DFT results

When GaB₂NP₂ (space group P3m1, #156) is calculated with DFT (PBEsol), the lowest optical phonon frequency at Γ (imaginary shown as negative) is 141.5 1/cm.
When Ti₆O (space group P3̄1m, #162) (+2% strain along [112̄0], no Poisson relaxation) is calculated with GFN1-xTB (tight binding), the lowest optical phonon frequency at Γ (imaginary shown as negative) is 156.5 1/cm.
We ran hybrid DFT (HSE06) on Mg₂NiZn (space group Fm3̄m, #225) and found that its lowest optical phonon frequency at Γ (imaginary shown as negative) is 92.97 1/cm.
When Ag₂ScBO₄ (space group I4̄, #82) is calculated with SevenNet-0 (machine-learned potential), the lowest optical phonon frequency at Γ (imaginary shown as negative) is 56.70 1/cm.